DFT results

A15 V3Ir (space group Pm-3n), (110) surface, ending in half a plane of V over V and Ir / DFT-r2SCAN / surface energy σ 3.37 J m-2
Sr2NBr (space group R-3m), (10-14) surface, ending in Sr over NBr / DFT-r2SCAN / surface energy σ 0.43 J m-2